Computed values

Calculations on HCl* dissociation to Cl* + H* on Si-precovered (5.9 nm⁻²) Si-terminated TaSi2(10-12) (1.53 nm² cell) with rev-vdW-DF2 (remark: the search may have missed a lower arrangement of the layer) yield a transition-state Cl–H bond length for the bond being broken of 1.45 Å, a magnitude of the TS imaginary frequency with the slab atoms held fixed of 140 cm-1, a net atomic Bader charges summed over the adsorbate in the transition state of -0.20 e and a ZPE correction to the forward barrier of -0.05 eV.